HSE06 predicts that H interstitial near the amorphous Al$_2$O$_3$/amorphous SiO$_2$ interface (4.3 Å inside a-SiO$_2$ from interface 2, coordinated by 1 O (q = +1) or 1 Si (q = -1), E$_F$ = E$_V$ of a-Al$_2$O$_3$, H$_2$ molecule reference) (remark: one site in one model; not checked against measurements) has a formation energy (charge -1) of 5.54 eV. r2SCAN predicts that Li migration by the vacancy mechanism in Ti [P63/mmc] (on Ti's site, paired with a vacancy of Ti) (remark: not checked against measurements; a structure wasn't relaxed in its final electronic state) has a migration barrier (within the (001) plane) of 0.55 eV, a upper bound on the migration barrier (in all three dimensions) of 0.68 eV, a top of the highest hop in which the guest moves (above the lowest guest-vacancy pair) of 0.55 eV and a solute-vacancy binding energy (positive if they attract) of 0.15 eV. r2SCAN predicts that an O atom (bonded to 2 In and 1 Ga; 2.94 Å from the defect) at interstitial H (charge -1; as a hydroxyl; nearest metals Ga at 2.1 Å, Ga at 2.3 Å, In at 2.4 Å, Zn at 2.7 Å and Zn at 3.2 Å) in amorphous In-Ga-Zn oxide (In:Ga:Zn = 2:3:1) (remark: such values missed their lab check; a learned potential made the glass; the structure isn't a minimum in HSE06; metals trap two of the electrons, and in HSE06 such forms are almost never as stable as charge +1) has a quadrupole coupling C_Q of ¹⁷O of 4.53 MHz and a field-gradient asymmetry η of 0.34. r²SCAN+rVV10 gives the reaction NH3(g) → NH2* + H* (dissociative adsorption) at two bonded surface atoms (bare C and bare C) on otherwise H-terminated diamond (110) surface (1.07 nm² surface cell) a Bader charge of the reacting N atom at the transition state of -1.01 e and a Bader charge of the reacting H atom at the transition state of 0.43 e. HSE06 on r²SCAN+rVV10 geometries predicts that wurtzite GaN with Ca on 16.7% of the cation sites and Ti on 16.7% of the cation sites ((0001) film at +2% biaxial strain, one quasi-random Ga32Ca8Ti8N48 cell, lowest unconstrained path found for polarization reversal in 48 formula units) (remark: not checked against measurements) has a switching barrier of 70.7 meV per formula unit. HSE06 gives P21/c ZrO$_2$ with 6.25% of the cations replaced by Zn and 6.25% by W (relaxed lattice parameters and positions (zero stress), one Zr$_{28}$Zn$_2$W$_2$O$_{64}$ SQS, no configurational averaging) (remark: not checked against measurements) a computed band gap (counting any defect levels) of 4.11 eV. HSE06 gives the H$_{\mathrm{i}}$–V$_{\mathrm{Al}}$ pair in θ-Al$_2$O$_3$ [C2/m] (charge 0, spin 1, on the Al site with 4 O at a mean 1.77 Å, about C1 symmetry, nucleus: Al with 6 O at 1.85 to 2.02 Å, 1.9 Å from the atom with the most spin, mean of 2 alike) (remark: the isotropic part lacks core polarization) an isotropic ²⁷Al hyperfine coupling a of -12.0 MHz and an axial ²⁷Al hyperfine coupling b (A∥ = a + 2b) of 0.59 MHz. HSE06-D3(BJ)//r²SCAN+rVV10 with a ωB97M-V cluster correction gives the etch step (*NH)SiF3 + HCl(g) → *NH2 + SiClF3(g) (HCl breaking the last Si-N back bond) on α-cristobalite SiO2(101) with 4.9 single silanols per nm² (1.63 nm² cell) (remark: r2SCAN+rVV10 missed its lab check on barriers; a higher saddle may lie on the way; the reference surface relaxed to a lower form; the saddle covers only a later part of the step) an activation barrier (from the adsorbed state) of 0.24 eV, a transition-state energy (relative to the separated reactants) of -0.16 eV and an overall barrier (largest rise from any state to a later one, desorption included) of 0.46 eV. PBEsol on r²SCAN geometries gives the point defect Ga$_{\mathrm{Nb}}$ in trigonal Nb$_2$N [P$\bar{3}$1m] (chemical-potential range limited by precipitation of the pure elements or by vacancies forming spontaneously, without other compounds as competing phases) (remark: not checked against measurements) a solution energy (Nb-rich, Ga from bulk Ga) of 2.27 eV and a solution energy (N-rich, Ga from bulk Ga) of 0.66 eV. LAK on r²SCAN geometries gives a Zn atom (bonded to 4 O; 3.30 Å from the defect) at an O vacancy (charge +2; the missing O was bonded to 1 Ga and 3 Zn; nearest metals Zn at 1.7 Å, Ga at 2.3 Å, Ga at 2.6 Å, Zn at 2.8 Å and Zn at 2.8 Å) in amorphous In-Ga-Zn oxide (In:Ga:Zn = 1:3:6) (remark: such values missed their lab check; a learned potential made the glass; includes a lasting rearrangement of the glass) a quadrupole coupling C_Q of ⁶⁷Zn of -20.8 MHz. TASK gives substitutional C on an O site with added H near the amorphous Al$_2$O$_3$/amorphous InGa$_3$Zn$_2$O$_8$ interface (1.0 Å deep in a-InGa$_3$Zn$_2$O$_8$, measured from interface 1) (remark: one site in one model; a metastable level in HSE06; includes a wider rearrangement of the stack; the same calculation in HSE06 missed its lab check) a transition level above valence band of amorphous InGa3Zn2O8 (0/-1) of 1.49 eV. HSE06 on r²SCAN geometries predicts that a metal with a share of the trapped electrons at interstitial H (charge -1; with two electrons trapped on metals) in a-InGaZnO (In:Ga:Zn = 3:2:1) (remark: such values missed their lab check, which had only other elements; a learned potential made the glass; most sites may ionize in a larger cell; some sites include a lasting rearrangement of the glass; most sites are probably less stable than at charge +1) has a size of the quadrupole coupling C_Q of ¹¹⁵In (mean over 45 sites where that is In) of 267 MHz, a size of the quadrupole coupling C_Q of ¹¹⁵In (lowest of 45 sites where that is In) of 103 MHz, a size of the quadrupole coupling C_Q of ¹¹⁵In (highest of 45 sites where that is In) of 475 MHz, a scatter (1σ) of the size of the quadrupole coupling C_Q of ¹¹⁵In (over 45 sites where that is In) of 88 MHz, a size of the quadrupole coupling C_Q of ¹¹⁵In (mean over the 10 sites where it's bonded to 3 O) of 303 MHz and a size of the quadrupole coupling C_Q of ¹¹⁵In (mean over the 22 sites where it's bonded to 4 O) of 280 MHz. r²SCAN on r²SCAN+rVV10 geometries predicts that a slab model of the monoclinic ZrO$_2$ (001) surface (P21/c, free-standing, 6 cation layers) (1 Be_Zr and 1 V_O in a bare 2×1 cell of 54 Å², dopants in the first subsurface cation layer) (remark: not checked against measurements) has a solution energy (taking up wurtzite BeO and giving off monoclinic ZrO2) of 1.751 eV per Be and a change on doping in the vacuum-level step (face near the dopants minus far face) of -0.04 eV. DD-r²SCAN predicts that Ti on Si's site next to a vacancy of N in β-Si3N4 [P63/m] (in its lowest form at each charge) (remark: not checked against measurements) has a lowest principal value of the elastic dipole (positive if it expands the crystal) (charge -1, Fermi level at the valence band top) of 0.0 eV, a middle principal value of the elastic dipole (positive if it expands the crystal) (charge -1, Fermi level at the valence band top) of 7.0 eV and a highest principal value of the elastic dipole (positive if it expands the crystal) (charge -1, Fermi level at the valence band top) of 9.7 eV. r2SCAN gives an O atom (bonded to 2 In and 2 Zn; 3.24 Å from the defect) at an O vacancy (charge +2; the missing O was bonded to 3 In; nearest metals In at 2.1 Å, In at 2.3 Å, In at 2.4 Å, In at 3.0 Å and In at 3.2 Å) in a-InGaZnO (In:Ga:Zn = 5:1:6) (remark: such values missed their lab check; a learned potential made the glass) a quadrupole coupling C_Q of ¹⁷O of -2.05 MHz and a field-gradient asymmetry η of 0.77. DD-RSH-CAM predicts that the point defect Au$_{\mathrm{i}}$ in corundum-type Ga$_2$O$_3$ (remark: the guest may have taken a host atom's site; this charge state isn't settled) has a distance from the Au atom to its nearest neighbour, O (charge +5) of 1.95 Å, a distance from the Au atom to its nearest neighbour, O (charge +4) of 1.98 Å, a distance from the Au atom to its nearest neighbour, O (charge +3) of 2.07 Å and a distance from the Au atom to its nearest neighbour, O (charge +2) of 2.06 Å. r²SCAN on HSE06 geometries predicts that the W$_{\mathrm{Hf}}$–C$_{\mathrm{O}}$ pair in ordered Hf$_{0.5}$Zr$_{0.5}$O$_2$ [Pc] (polar orthorhombic phase, Hf and Zr in alternate (001) planes, charge +1, spin 1/2, on the O site with 2 Hf and 1 Zr at a mean 2.11 Å, about C1 symmetry, nucleus: Zr with 6 O at 2.03 to 2.26 Å and 1 C at 2.36 Å, 2.36 Å from the atom with the most spin) (remark: this charge is never the stable one) has a net spin on the atom (in its Voronoi cell) of -0.003 electrons. PBEsol predicts that an In adatom on Ir(111) (remark: the same calculation in r2SCAN+rVV10 missed its lab check on metal adatoms) has an adsorption energy from the free atom (negative if bound) of -3.594 eV. rev-vdW-DF2//r²SCAN+rVV10 gives the etch step PF3(g) → F (on 3 Sr and 1 Ti) + PF2 (on 1 O and 2 Sr), with the surface's Ti-O, Sr-O and Sr-O parted (PF3 breaking its P-F bond) on tetragonal SrTiO$_3$(001) (clean, SrO-terminated) (1.21 nm² surface cell) (remark: not checked against measurements; the path starts from an adduct; the saddle covers only a later part of the step; the saddle covers only part of the step; the saddle may be that of another motion) a reverse barrier of 0.26 eV. r²SCAN+rVV10 gives an O atom (bonded to H and C, and to Zn of the surface; donating an H bond to O) of intact adsorbed EtOH on fluorinated wurtzite ZnO(10-10), with 11.9 F per nm² (coverage 0.75 per nm²) (remark: the surface is metastable, as it has a lower form) a bond length O-H of 1.00 Å, a bond length O-C of 1.45 Å, a bond length O-Zn (to the surface) of 2.01 Å, a hydrogen-bond length from H to its acceptor (donated to O) of 1.63 Å and a height above the adsorbate-free surface's top heavy atom of 0.0 Å. r²SCAN+rVV10 gives HNMe2 adsorbed on bare Ge(111), with adatoms and rest atoms (2×2) (undissociated, 0.60 molecules/nm²) a net Bader charge on the adsorbate of 0.15 e and a vacuum level shift on adsorption of -1.08 eV. r²SCAN+rVV10 gives a ferroelectric Pca2_1 Hf$_{0.5}$Zr$_{0.5}$O$_2$(001) film sandwiched between Ta-terminated TaN(111) electrodes under short-circuit conditions (8 cation planes thick, ordered alloy, rock-salt TaN strained to fit the film, abrupt single-domain model, polarization counted from cubic fluorite, with 1/2 O removed and 1/2 N added for each outermost cation at its top interface, polarized away from the top interface, at the interface that the polarization points away from) (remark: not checked against measurements; an electrode reconstructed) a distance from the film's outermost cations to the electrode's first plane of 2.86 Å, a buckling of the electrode's first plane of 0.31 Å, a Bader charge of the nearer half of the electrode of 5.27 e/nm², a mean Bader charge of the film's outermost N of -1.70 e, a mean Bader charge of the film's outermost O of -1.32 e and a greatest height of the film's N beyond its outermost cations of 1.57 Å. r²SCAN molecular dynamics predicts that the recoil ejection of O from the surface of a-Si$_2$N$_2$O (NH$_2$: 1.7 nm⁻², OH: 3.4 nm⁻², NH: 3.4 nm⁻²) (one trajectory with 17.06 eV imparted along the outward normal to O lying 2.79 Å below the uppermost atom and held to the surface by 2 O-Si bonds, 1.18 nm² surface cell at 0 K) (remark: a learned potential made the glass) has a magnetic moment within the O's atomic spheres (at 3.79 fs) of 0.00 μB, a magnetic moment within the O's atomic spheres (at 7.83 fs) of 0.00 μB, a magnetic moment within the O's atomic spheres (at 11.72 fs) of 0.00 μB, a magnetic moment within the O's atomic spheres (at 17.81 fs) of 0.16 μB, a magnetic moment within the O's atomic spheres (at 25.45 fs) of 1.12 μB and a magnetic moment within the O's atomic spheres (at 33.88 fs) of 1.28 μB. RPBE at r²SCAN's lattice gives Ga on Ge's site next to N on O's site in rutile GeO2 [P42/mnm] (charge +4, C1 symmetry) a mean distance from N to 2 O neighbours (for the defect's N) of 1.279 Å.